| Crystal | Symmetry | System | Functional | Result |
|---|---|---|---|---|
| Sr5Ag2Zn | I4/mcm, tetragonal | (110) slab, outermost layer Ag, subsurface 2 Sr | r2SCAN | electron work function 2.9 eV |
| Cu2ZnSiS4 | Pc | S vacancy, site 2a at 0.62 0.14 0.99 | r²SCAN with HSE06 band edges | ZPL position for hole capture by a center of charge -1 2.02 eV; relaxation energy E_rel (hole capture, initial charge -1) 0.43 eV; peak emission energy Eem for hole capture at charge -1 (if radiative) 1.59 eV; emission linewidth at 300 K for hole capture by the -1 charge state 0.36 eV |